scalar-relativistic r²SCAN predicts that a free pair of neutral manganese and molybdenum atoms (lowest electronic state found, classical scattering, repulsive part of the potential, Mn projectile on a stationary Mo target, lab-frame energy) (remark: not checked against measurements) has a Sn at 157 eV of 256 eV Å², a Sn at 472 eV of 505 eV Å², a Sn at 1573 eV of 979 eV Å² and a Sn at 4718 eV of 1540 eV Å². scalar-relativistic r²SCAN predicts that a free pair of neutral chromium and rhenium atoms (lowest electronic state found, classical scattering, repulsive part of the potential, Cr projectile on a stationary Re target, lab-frame energy) (remark: not checked against measurements) has a Sn at 128 eV of 167 eV Å², a Sn at 384 eV of 337 eV Å², a Sn at 1279 eV of 663 eV Å² and a Sn at 3838 eV of 1090 eV Å². scalar-relativistic r²SCAN predicts that an isolated pair of neutral Ag and Sn atoms (lowest electronic state found, classical scattering by the repulsive part of the potential, Ag striking Sn at rest, by laboratory energy) (remark: not checked against measurements) has a Sn at 191 eV of 511 eV Å², a Sn at 573 eV of 1000 eV Å², a Sn at 1909 eV of 1870 eV Å² and a Sn at 5726 eV of 3070 eV Å². scalar-relativistic r²SCAN predicts that a free pair of neutral sulfur atoms (lowest electronic state found, classical scattering by the repulsive part of the potential, S striking S at rest, by laboratory energy) (remark: not checked against measurements) has a Sn at 200 eV of 318 eV Å², a Sn at 600 eV of 528 eV Å², a Sn at 2000 eV of 773 eV Å² and a Sn at 6000 eV of 982 eV Å². scalar-relativistic r²SCAN gives an isolated pair of neutral Pd and Lu atoms (lowest electronic state found, classical scattering by the repulsive part of the potential, Lu striking Pd at rest, by laboratory energy) (remark: not checked against measurements) a Sn at 264 eV of 593 eV Å², a Sn at 793 eV of 1190 eV Å², a Sn at 2644 eV of 2370 eV Å² and a Sn at 7932 eV of 4040 eV Å². scalar-relativistic r²SCAN predicts that a free pair of neutral cadmium and lutetium atoms (lowest electronic state found, classical scattering, repulsive part of the potential, Cd projectile on a stationary Lu target, lab-frame energy) (remark: not checked against measurements) has a Sn at 164 eV of 409 eV Å², a Sn at 493 eV of 787 eV Å², a Sn at 1642 eV of 1530 eV Å² and a Sn at 4927 eV of 2600 eV Å². scalar-relativistic r²SCAN gives a free pair of neutral carbon and krypton atoms (lowest electronic state found, classical scattering, repulsive part of the potential, C projectile on a stationary Kr target, lab-frame energy) (remark: not checked against measurements) a Sn at 114 eV of 64.7 eV Å², a Sn at 343 eV of 107 eV Å², a Sn at 1143 eV of 158 eV Å² and a Sn at 3430 eV of 201 eV Å². scalar-relativistic r²SCAN predicts that a free pair of neutral yttrium and mercury atoms (lowest electronic state found, classical scattering, repulsive part of the potential, Y projectile on a stationary Hg target, lab-frame energy) (remark: not checked against measurements) has a Sn at 144 eV of 333 eV Å², a Sn at 433 eV of 641 eV Å², a Sn at 1443 eV of 1230 eV Å² and a Sn at 4330 eV of 2040 eV Å². scalar-relativistic r²SCAN gives a free pair of neutral potassium and manganese atoms (lowest electronic state found, classical scattering, repulsive part of the potential, K projectile on a stationary Mn target, lab-frame energy) (remark: not checked against measurements) a Sn at 171 eV of 264 eV Å², a Sn at 514 eV of 456 eV Å², a Sn at 1712 eV of 799 eV Å² and a Sn at 5135 eV of 1130 eV Å². scalar-relativistic r²SCAN gives a free pair of neutral bromine and palladium atoms (lowest electronic state found, classical scattering, repulsive part of the potential, Pd projectile on a stationary Br target, lab-frame energy) (remark: not checked against measurements) a Sn at 233 eV of 515 eV Å², a Sn at 700 eV of 1010 eV Å², a Sn at 2332 eV of 1890 eV Å² and a Sn at 6996 eV of 2960 eV Å². scalar-relativistic r²SCAN gives a free pair of neutral helium and osmium atoms (lowest electronic state found, classical scattering, repulsive part of the potential, He projectile on a stationary Os target, lab-frame energy) (remark: not checked against measurements) a Sn at 102 eV of 6.93 eV Å², a Sn at 306 eV of 11.2 eV Å², a Sn at 1021 eV of 16.3 eV Å² and a Sn at 3063 eV of 19.6 eV Å². scalar-relativistic r²SCAN gives an isolated pair of neutral Cl and Ta atoms (lowest electronic state found, classical scattering by the repulsive part of the potential, Ta striking Cl at rest, by laboratory energy) (remark: not checked against measurements) a Sn at 610 eV of 690 eV Å², a Sn at 1831 eV of 1280 eV Å², a Sn at 6104 eV of 2260 eV Å² and a Sn at 18313 eV of 3500 eV Å². scalar-relativistic r²SCAN predicts that a free pair of neutral calcium and strontium atoms (lowest electronic state found, classical scattering, repulsive part of the potential, Ca projectile on a stationary Sr target, lab-frame energy) (remark: not checked against measurements) has a Sn at 146 eV of 279 eV Å², a Sn at 437 eV of 484 eV Å², a Sn at 1457 eV of 791 eV Å² and a Sn at 4372 eV of 1140 eV Å². scalar-relativistic r²SCAN predicts that an isolated pair of neutral Ar and Ru atoms (lowest electronic state found, classical scattering by the repulsive part of the potential, Ar striking Ru at rest, by laboratory energy) (remark: not checked against measurements) has a Sn at 140 eV of 219 eV Å², a Sn at 419 eV of 406 eV Å², a Sn at 1395 eV of 721 eV Å² and a Sn at 4186 eV of 1050 eV Å². scalar-relativistic r²SCAN predicts that a free pair of neutral nitrogen and manganese atoms (lowest electronic state found, classical scattering, repulsive part of the potential, N projectile on a stationary Mn target, lab-frame energy) (remark: not checked against measurements) has a Sn at 125 eV of 75.3 eV Å², a Sn at 376 eV of 136 eV Å², a Sn at 1255 eV of 219 eV Å² and a Sn at 3765 eV of 271 eV Å². scalar-relativistic r²SCAN gives a free pair of neutral neon and iridium atoms (lowest electronic state found, classical scattering, repulsive part of the potential, Ir projectile on a stationary Ne target, lab-frame energy) (remark: not checked against measurements) a Sn at 1053 eV of 611 eV Å², a Sn at 3158 eV of 1110 eV Å², a Sn at 10525 eV of 1930 eV Å² and a Sn at 31576 eV of 2890 eV Å².